Relaxed structures from a DFT study of Ni substituting for Cu at the (112)[1-10] symmetric tilt grain boundary in θ-CuAl2

They can include metastable forms and reference structures, such as a clean host or a free molecule. Learned potentials proposed many of the starting structures, and made any amorphous part.

A slab (92 Al, 45 Cu and 1 Ni atoms), relaxed in r2SCAN with the first 26 atoms held:
138
Lattice="8.4873 4.8752 0 0 9.7504 0 0 0 36.73" pbc="T T F"
Al 4.653 9.861 16.33
Cu 5.326 12.283 16.344
Cu 1.134 2.365 16.442
Cu 1.128 7.278 16.404
Cu 5.34 7.372 16.353
Al 7.498 8.501 16.944
Al 7.402 13.268 17.236
Al 3.289 3.054 17.622
Al 3.202 7.982 17.62
Al 0.022 5.878 18.091
Al 8.321 5.877 18.073
Cu 2.542 5.522 18.235
Cu 2.274 10.495 18.33
Al 5.314 6.227 18.544
Cu 5.461 8.673 18.502
Al 5.428 11.358 18.605
Al 1.071 3.484 19.176
Al 1.094 8.432 19.334
Cu 7.394 7.242 19.864
Cu 7.496 12.094 19.878
Cu 3.29 2.313 19.969
Cu 3.291 7.186 19.957
Al 6.75 4.679 20.083
Al 3.899 9.619 20.14
Al 6.899 9.654 20.135
Al 3.986 4.658 20.159
Al 3.206 8.311 6.541
Al 3.201 3.48 6.976
Cu 3.199 6.04 7.182
Al 7.556 6.227 7.541
Al 7.323 11.099 7.533
Al 1.125 4.959 7.649
Al 5.26 4.966 7.693
Cu 1.134 7.433 7.79
Cu 5.271 7.441 7.806
Cu 1.138 2.536 7.917
Cu 5.265 12.291 7.929
Al 1.752 9.943 7.954
Al 4.641 9.946 7.975
Al 7.392 8.646 8.603
Al 7.492 13.515 8.593
Al 3.205 7.393 9.349
Al 3.206 2.397 9.468
Cu 1.096 3.788 10
Cu 5.315 3.792 10.025
Al 0.335 6.218 10.017
Al 6.067 6.235 10.045
Cu 1.069 8.614 10.009
Cu 5.327 8.624 10.04
Al 0.317 1.346 10.061
Al 6.086 11.106 10.078
Al 3.204 5.053 10.678
Al 3.196 9.831 10.709
Al 7.444 8.579 11.434
Al 7.44 13.45 11.435
Al 1.841 2.512 12.094
Cu 1.077 4.945 12.098
Cu 5.319 4.96 12.13
Al 1.843 7.387 12.086
Al 4.542 7.403 12.113
Cu 1.066 9.82 12.104
Cu 5.324 9.839 12.145
Al 4.559 12.282 12.119
Al 7.441 6.226 12.745
Al 7.442 11.096 12.753
Al 3.197 4.879 13.522
Al 3.193 9.727 13.517
Al 0.26 3.645 14.147
Cu 1.068 1.267 14.179
Al 6.098 3.704 14.21
Cu 1.062 6.143 14.171
Cu 5.326 6.171 14.212
Al 0.274 8.525 14.164
Al 6.088 8.585 14.226
Cu 5.317 11.036 14.229
Al 3.189 2.525 14.853
Al 3.194 7.404 14.864
Al 7.443 5.954 15.543
Al 7.454 10.948 15.557
Al 1.78 4.774 16.07
Al 1.82 9.682 16.084
Al 4.599 4.947 16.24
Al 1.151 1.105 20.705
Al 1.186 5.892 20.702
Al 5.382 7.3 21.401
Al 5.399 12.126 21.377
Cu 7.512 6.041 22.033
Al 2.48 3.545 22.126
Cu 3.291 6.029 22.137
Al 8.304 8.431 22.082
Cu 7.542 10.935 22.096
Al 8.318 13.332 22.072
Al 2.503 8.419 22.16
Cu 3.28 10.894 22.162
Al 5.401 4.736 22.751
Al 5.396 9.62 22.798
Al 1.156 1.2 23.516
Al 1.157 6.13 23.544
Cu 7.529 4.837 24.125
Al 4.048 2.401 24.229
Cu 3.269 4.836 24.212
Al 6.735 7.274 24.152
Cu 7.516 9.725 24.162
Al 6.755 12.153 24.167
Al 4.014 7.263 24.291
Cu 3.29 9.688 24.255
Al 1.147 3.58 24.727
Al 1.176 8.451 24.918
Al 5.421 4.975 25.556
Al 5.402 9.792 25.664
Al 8.411 6.143 26.1
Cu 7.467 8.492 26.237
Cu 7.545 13.363 26.22
Cu 3.326 3.671 26.325
Al 8.207 10.943 26.321
Al 2.462 6.053 26.384
Cu 3.253 8.482 26.406
Al 2.649 10.953 26.35
Al 5.392 12.214 26.896
Al 5.414 7.338 27.084
Al 1.131 3.505 27.346
Al 1 8.451 27.803
Al 6.788 5.118 27.947
Cu 3.213 2.305 28.573
Cu 3.21 7.158 28.568
Al 7.332 9.434 28.583
Cu 7.361 12.189 28.562
Al 3.132 4.67 28.844
Al 3.183 9.597 28.754
Al 0.904 1.231 28.925
Al 0.962 6.048 29.017
Cu 5.3 3.644 29.397
Cu 5.248 8.466 29.437
Al 5.319 10.97 29.402
Ni 0.914 3.623 29.558
Al 5.123 6.08 29.831
Al 7.413 7.274 30.198
Al 7.446 4.489 30.388

A slab (92 Al and 46 Cu atoms), relaxed in r2SCAN with the first 26 atoms held:
138
Lattice="8.4873 4.8752 0 0 9.7504 0 0 0 36.73" pbc="T T F"
Al 4.653 9.861 16.33
Cu 5.326 12.283 16.344
Cu 1.134 2.365 16.442
Cu 1.128 7.278 16.404
Cu 5.34 7.372 16.353
Al 7.498 8.501 16.944
Al 7.402 13.268 17.236
Al 3.289 3.054 17.622
Al 3.202 7.982 17.62
Al 0.022 5.878 18.091
Al 8.321 5.877 18.073
Cu 2.542 5.522 18.235
Cu 2.274 10.495 18.33
Al 5.314 6.227 18.544
Cu 5.461 8.673 18.502
Al 5.428 11.358 18.605
Al 1.071 3.484 19.176
Al 1.094 8.432 19.334
Cu 7.394 7.242 19.864
Cu 7.496 12.094 19.878
Cu 3.29 2.313 19.969
Cu 3.291 7.186 19.957
Al 6.75 4.679 20.083
Al 3.899 9.619 20.14
Al 6.899 9.654 20.135
Al 3.986 4.658 20.159
Al 3.205 8.312 6.54
Al 3.2 3.48 6.976
Cu 3.198 6.04 7.181
Al 7.555 6.228 7.541
Al 7.322 11.1 7.533
Al 1.124 4.96 7.649
Al 5.258 4.966 7.693
Cu 1.133 7.433 7.789
Cu 5.27 7.441 7.806
Cu 1.137 2.536 7.917
Cu 5.263 12.292 7.929
Al 1.75 9.943 7.953
Al 4.64 9.947 7.975
Al 7.391 8.646 8.603
Al 7.491 13.516 8.593
Al 3.204 7.393 9.348
Al 3.205 2.397 9.468
Cu 1.095 3.788 10
Cu 5.314 3.792 10.025
Al 0.334 6.218 10.017
Al 6.066 6.236 10.045
Cu 1.068 8.614 10.008
Cu 5.326 8.624 10.04
Al 0.317 1.346 10.06
Al 6.085 11.106 10.078
Al 3.203 5.053 10.678
Al 3.195 9.831 10.709
Al 7.443 8.579 11.434
Al 7.439 13.45 11.435
Al 1.84 2.512 12.094
Cu 1.076 4.945 12.098
Cu 5.318 4.96 12.13
Al 1.842 7.387 12.085
Al 4.542 7.403 12.113
Cu 1.065 9.82 12.104
Cu 5.323 9.839 12.145
Al 4.558 12.282 12.119
Al 7.441 6.226 12.746
Al 7.442 11.097 12.753
Al 3.196 4.879 13.522
Al 3.193 9.727 13.517
Al 0.259 3.644 14.147
Cu 1.067 1.267 14.179
Al 6.097 3.704 14.21
Cu 1.061 6.143 14.171
Cu 5.326 6.171 14.212
Al 0.274 8.525 14.164
Al 6.087 8.586 14.226
Cu 5.316 11.036 14.229
Al 3.188 2.526 14.853
Al 3.193 7.404 14.863
Al 7.443 5.954 15.543
Al 7.454 10.948 15.558
Al 1.78 4.774 16.069
Al 1.82 9.682 16.084
Al 4.598 4.947 16.24
Al 1.151 1.105 20.706
Al 1.186 5.894 20.702
Al 5.382 7.3 21.4
Al 5.399 12.125 21.377
Cu 7.512 6.04 22.034
Al 2.482 3.545 22.127
Cu 3.292 6.028 22.138
Al 8.306 8.43 22.083
Cu 7.541 10.934 22.097
Al 8.318 13.33 22.072
Al 2.503 8.42 22.159
Cu 3.281 10.894 22.162
Al 5.399 4.735 22.75
Al 5.397 9.617 22.798
Al 1.155 1.199 23.517
Al 1.156 6.131 23.541
Cu 7.527 4.835 24.126
Al 4.045 2.402 24.233
Cu 3.267 4.838 24.215
Al 6.74 7.271 24.155
Cu 7.516 9.723 24.162
Al 6.749 12.152 24.166
Al 4.021 7.265 24.29
Cu 3.29 9.687 24.255
Al 1.146 3.579 24.724
Al 1.175 8.451 24.909
Al 5.42 4.966 25.554
Al 5.404 9.791 25.668
Al 8.405 6.135 26.11
Cu 7.475 8.489 26.241
Cu 7.54 13.361 26.222
Cu 3.325 3.667 26.329
Al 8.217 10.948 26.306
Al 2.463 6.056 26.377
Cu 3.255 8.482 26.404
Al 2.647 10.95 26.351
Al 5.393 12.203 26.911
Al 5.415 7.335 27.079
Al 1.132 3.491 27.349
Al 1.007 8.454 27.774
Al 6.773 5.11 27.955
Al 7.281 9.467 28.541
Cu 3.191 2.313 28.585
Cu 3.22 7.169 28.569
Cu 7.358 12.186 28.572
Al 3.177 4.695 28.782
Al 3.182 9.604 28.757
Al 0.873 1.192 28.909
Al 0.97 6.066 28.98
Cu 5.301 3.648 29.418
Cu 5.249 8.472 29.452
Al 5.3 10.985 29.457
Cu 0.946 3.625 29.663
Al 5.117 6.086 29.853
Al 7.39 7.275 30.24
Al 7.437 4.492 30.41

A slab (92 Al, 45 Cu and 1 Ni atoms), relaxed in r2SCAN with the first 26 atoms held:
138
Lattice="8.4873 4.8752 0 0 9.7504 0 0 0 36.73" pbc="T T F"
Al 4.653 9.861 16.33
Cu 5.326 12.283 16.344
Cu 1.134 2.365 16.442
Cu 1.128 7.278 16.404
Cu 5.34 7.372 16.353
Al 7.498 8.501 16.944
Al 7.402 13.268 17.236
Al 3.289 3.054 17.622
Al 3.202 7.982 17.62
Al 0.022 5.878 18.091
Al 8.321 5.877 18.073
Cu 2.542 5.522 18.235
Cu 2.274 10.495 18.33
Al 5.314 6.227 18.544
Cu 5.461 8.673 18.502
Al 5.428 11.358 18.605
Al 1.071 3.484 19.176
Al 1.094 8.432 19.334
Cu 7.394 7.242 19.864
Cu 7.496 12.094 19.878
Cu 3.29 2.313 19.969
Cu 3.291 7.186 19.957
Al 6.75 4.679 20.083
Al 3.899 9.619 20.14
Al 6.899 9.654 20.135
Al 3.986 4.658 20.159
Al 3.194 8.016 6.75
Al 3.186 3.572 7.115
Al 7.554 6.216 7.542
Al 7.295 11.089 7.529
Al 1.076 4.958 7.601
Al 5.275 4.964 7.67
Cu 1.126 2.509 7.911
Ni 3.172 5.945 7.871
Cu 1.073 7.426 7.882
Cu 5.302 7.429 7.911
Al 1.733 9.903 7.934
Cu 5.25 12.265 7.929
Al 4.64 9.905 7.965
Al 7.399 8.634 8.632
Al 7.467 13.501 8.623
Al 3.198 2.338 9.466
Al 3.199 7.567 9.521
Cu 1.084 3.762 10
Cu 5.324 3.762 10.032
Al 0.315 6.216 10.031
Al 0.33 1.343 10.072
Al 6.088 6.235 10.071
Cu 1.031 8.647 10.057
Cu 5.356 8.657 10.093
Al 6.07 11.102 10.094
Al 3.203 5.061 10.447
Al 3.191 9.89 10.796
Al 7.458 8.582 11.465
Al 7.42 13.456 11.468
Al 1.841 2.515 12.107
Cu 1.11 4.954 12.068
Cu 5.28 4.968 12.101
Al 1.83 7.397 12.098
Al 4.546 7.41 12.125
Cu 1.053 9.828 12.143
Al 4.55 12.284 12.13
Cu 5.328 9.846 12.185
Al 7.428 6.227 12.759
Al 7.45 11.095 12.76
Al 3.193 4.871 13.493
Al 3.19 9.745 13.557
Al 0.265 3.658 14.137
Cu 1.056 1.278 14.199
Al 6.089 3.713 14.2
Cu 1.067 6.142 14.162
Cu 5.313 6.17 14.201
Al 0.262 8.527 14.181
Al 6.097 8.587 14.24
Cu 5.322 11.045 14.244
Al 3.188 2.535 14.859
Al 3.19 7.402 14.858
Al 7.429 5.95 15.549
Al 7.46 10.948 15.56
Al 1.788 4.775 16.064
Al 1.817 9.68 16.089
Al 4.593 4.947 16.235
Al 1.143 1.104 20.709
Al 1.186 5.896 20.693
Al 5.377 7.288 21.395
Al 5.403 12.124 21.386
Cu 7.508 6.038 22.043
Al 2.465 3.54 22.135
Cu 3.275 6.015 22.136
Al 2.487 8.416 22.136
Al 8.303 8.423 22.087
Cu 7.552 10.929 22.091
Al 8.312 13.327 22.068
Cu 3.271 10.901 22.158
Al 5.394 4.733 22.74
Al 5.397 9.607 22.739
Al 1.135 1.229 23.54
Al 1.154 6.107 23.552
Cu 7.523 4.834 24.133
Al 6.74 7.261 24.15
Cu 7.527 9.705 24.15
Al 6.741 12.14 24.15
Cu 3.243 4.81 24.215
Cu 3.244 9.688 24.221
Al 4.001 2.393 24.256
Al 4.001 7.266 24.251
Al 1.145 3.568 24.907
Al 1.147 8.449 24.907
Al 5.358 4.919 25.486
Al 5.359 9.792 25.485
Al 8.349 6.103 26.235
Cu 7.502 8.459 26.219
Al 8.346 10.979 26.244
Cu 7.503 13.339 26.21
Al 2.528 6.093 26.349
Cu 3.228 3.637 26.359
Cu 3.233 8.512 26.36
Al 2.531 10.967 26.355
Al 5.308 7.291 26.991
Al 5.308 12.172 26.989
Al 1.04 3.643 27.783
Al 6.477 5.002 27.847
Al 1.04 8.516 27.776
Al 6.466 9.875 27.849
Cu 7.356 7.354 28.541
Cu 7.356 12.227 28.535
Cu 3.259 2.387 28.594
Al 3.435 4.827 28.607
Cu 3.257 7.262 28.592
Al 3.43 9.7 28.617
Al 1.005 1.216 28.951
Al 1.007 6.094 28.954
Cu 5.363 3.724 29.606
Cu 5.362 8.6 29.613
Al 5.339 6.228 29.932
Al 5.337 11.105 29.937
Al 7.64 4.581 30.188
Al 7.636 9.472 30.19

A slab (92 Al, 45 Cu and 1 Ni atoms), relaxed in r2SCAN with the first 26 atoms held:
138
Lattice="8.4873 4.8752 0 0 9.7504 0 0 0 36.73" pbc="T T F"
Al 4.653 9.861 16.33
Cu 5.326 12.283 16.344
Cu 1.134 2.365 16.442
Cu 1.128 7.278 16.404
Cu 5.34 7.372 16.353
Al 7.498 8.501 16.944
Al 7.402 13.268 17.236
Al 3.289 3.054 17.622
Al 3.202 7.982 17.62
Al 0.022 5.878 18.091
Al 8.321 5.877 18.073
Cu 2.542 5.522 18.235
Cu 2.274 10.495 18.33
Al 5.314 6.227 18.544
Cu 5.461 8.673 18.502
Al 5.428 11.358 18.605
Al 1.071 3.484 19.176
Al 1.094 8.432 19.334
Cu 7.394 7.242 19.864
Cu 7.496 12.094 19.878
Cu 3.29 2.313 19.969
Cu 3.291 7.186 19.957
Al 6.75 4.679 20.083
Al 3.899 9.619 20.14
Al 6.899 9.654 20.135
Al 3.986 4.658 20.159
Al 3.279 8.281 6.647
Al 3.176 3.473 6.993
Cu 3.159 6.013 7.182
Al 7.488 6.266 7.536
Al 7.313 11.128 7.542
Al 1.084 4.95 7.632
Al 5.219 5.003 7.72
Cu 1.131 7.435 7.795
Cu 1.105 2.532 7.919
Ni 5.258 7.418 7.922
Al 1.752 9.957 7.937
Cu 5.248 12.304 7.94
Al 4.73 9.913 7.985
Al 7.338 8.652 8.585
Al 7.489 13.551 8.581
Al 3.239 7.36 9.366
Al 3.193 2.385 9.465
Cu 1.074 3.785 9.994
Cu 5.311 3.787 10.035
Al 0.342 6.22 10.014
Al 6.045 6.254 10.028
Cu 1.085 8.61 9.997
Al 0.303 1.333 10.053
Cu 5.326 8.643 10.082
Al 6.094 11.123 10.101
Al 3.196 5.028 10.7
Al 3.188 9.834 10.718
Al 7.445 8.581 11.446
Al 7.442 13.455 11.425
Al 1.828 2.506 12.088
Cu 1.073 4.942 12.099
Cu 5.322 4.966 12.13
Al 1.838 7.384 12.081
Al 4.543 7.403 12.136
Cu 1.062 9.816 12.101
Al 4.551 12.29 12.127
Cu 5.319 9.844 12.159
Al 7.441 6.223 12.746
Al 7.442 11.103 12.757
Al 3.196 4.88 13.525
Al 3.186 9.736 13.525
Al 0.257 3.642 14.146
Cu 1.066 1.265 14.181
Al 6.1 3.705 14.211
Cu 1.061 6.142 14.174
Cu 5.327 6.169 14.216
Al 0.273 8.525 14.162
Al 6.09 8.588 14.233
Cu 5.316 11.04 14.232
Al 3.186 2.526 14.852
Al 3.193 7.406 14.859
Al 7.445 5.951 15.544
Al 7.453 10.951 15.56
Al 1.781 4.773 16.07
Al 1.818 9.68 16.084
Al 4.603 4.946 16.244
Al 1.143 1.103 20.708
Al 1.184 5.895 20.693
Al 5.377 7.288 21.394
Al 5.403 12.125 21.386
Cu 7.508 6.038 22.043
Al 2.465 3.541 22.136
Cu 3.275 6.015 22.136
Al 2.487 8.415 22.136
Al 8.301 8.424 22.088
Cu 7.55 10.93 22.091
Al 8.312 13.327 22.069
Cu 3.271 10.902 22.158
Al 5.394 4.734 22.74
Al 5.397 9.606 22.738
Al 1.134 1.229 23.541
Al 1.153 6.108 23.551
Cu 7.523 4.835 24.134
Cu 7.526 9.705 24.15
Cu 3.243 4.811 24.217
Al 6.739 7.262 24.15
Cu 3.243 9.689 24.221
Al 6.741 12.14 24.151
Al 4.001 2.393 24.257
Al 4 7.266 24.252
Al 1.144 3.57 24.908
Al 1.146 8.449 24.908
Al 5.359 4.918 25.488
Al 5.358 9.792 25.483
Al 8.348 6.106 26.234
Cu 7.501 8.461 26.22
Al 8.343 10.979 26.247
Cu 7.503 13.339 26.211
Cu 3.228 3.637 26.36
Al 2.526 6.094 26.351
Cu 3.234 8.514 26.361
Al 2.53 10.967 26.356
Al 5.308 7.289 26.989
Al 5.308 12.173 26.99
Al 1.04 3.644 27.783
Al 6.48 5.002 27.85
Al 1.039 8.517 27.778
Al 6.457 9.876 27.848
Cu 7.355 7.357 28.54
Cu 7.356 12.225 28.537
Cu 3.257 2.388 28.595
Al 3.438 4.828 28.607
Cu 3.259 7.263 28.592
Al 3.427 9.701 28.621
Al 1.002 1.217 28.952
Al 1.011 6.096 28.957
Cu 5.365 3.725 29.608
Cu 5.361 8.601 29.615
Al 5.342 6.229 29.933
Al 5.334 11.106 29.939
Al 7.641 4.579 30.192
Al 7.634 9.478 30.187
